Computed values

Within PBEsol+DMFT at 600 K with a fixed double counting, paramagnetic, VW in Pm-3m, No. 221 (double counting: fixed, kelvin: 600) is found to have a paramagnet's gap by DMFT of 0.0 eV, a mass enhancement by DMFT of 1.11, an electronic heat capacity coefficient γ by DMFT, per formula unit of 4.6 mJ/(mol K²), a paramagnet's largest lasting local moment along one axis by DMFT of 0.10 μB and a largest instantaneous local moment along one axis by DMFT of 1.78 μB.